Calculated properties

Calculations on InAlO3 (R3c) (-0.5% biaxial strain in the (10-10) plane) with GW (G0W0 from PBEsol) yield a theoretical min. direct gap of 3.868 eV.

Calculations on KCuO (I4/mmm) with HSE06+D3(BJ) yield a theoretical min. direct gap of 3.001 eV.

With PBE0, we obtain for ZnCr2O2Se2 (Cm) (no spin) (remark: doubtful: the step to a band edge, which was taken from another method's bands, may not hold here) a theoretical min. direct gap of 1.183 eV.

Calculations on GeC3O8 (C2) (+2% uniaxial strain along [100]) with HSEsol yield a theoretical min. direct gap of 6.424 eV.

Calculations on ZrO2 (P42/nmc) (-1% uniaxial strain along [001]) with GW (G0W0 from PBE) yield a theoretical min. direct gap of 5.559 eV. Measurements on ZrO2 (tetragonal, P42/nmc) find a smallest direct gap of 5.87 eV (film, nanostructure, 5 nm layers in Al2O3 nanolaminate, Al2O3 absorption subtracted, optical transmission and reflection).

Calculations on In2GaP3 (Cmc2_1) with LDA yield a theoretical min. direct gap of 0.657 eV.

Calculations on Na2H2OS (Pm) with HSE06@PBE yield a theoretical min. direct gap of 4.185 eV.

Calculations on ordered Ge0.875Si0.125 (Amm2) with r²SCAN yield a theoretical min. direct gap of 0.490 eV.